First-principles data

Formula	Space group	Case	Functional	Average phonon linewidth-to-frequency ratio at 300 K from the Boltzmann transport equation with a machine-learned interatomic potential [%]	Ratio of coherences' conductivity κ$_{C}$ to total lattice thermal conductivity at 300 K (Boltzmann equation, machine-learned force field) [%]	Four-phonon scattering fraction for heat-carrying phonons at 300 K (BTE, MLIP) [%]	Phonon MFP at 50% of cumulative κ$_{L}$ at 300 K from the Boltzmann transport equation with an MLIP [nm]
Ni$_{3}$NaO$_{6}$	#63	temperature: 300	Boltzmann equation in PET-OMat, on a structure that the potential relaxed and DFT didn't	3.37	6.00	10.8	8.9
PdMgCa$_{4}$Si$_{2}$	#140	temperature: 300	Boltzmann equation in PET-MAD, on a structure that the potential relaxed and DFT didn't	1.61	10.59	8.5	7.7
CsFeSiO4	Pmc21	temperature: 300	Boltzmann equation in PET-OMat, on a structure that the potential relaxed and DFT didn't	3.60	26.00	17.0	3.4